DFT results

an O vacancy near the interface of amorphous Al2O3 on amorphous SiO2, 1.7 Å into the amorphous SiO2 from interface 1 by HISS (remark: one site in one model; shallow levels aren't counted) -> stable charge with the Fermi level at the VBM of amorphous Al2O3 2 e, stable charge with the Fermi level at the CBM of amorphous Al2O3 0.00 e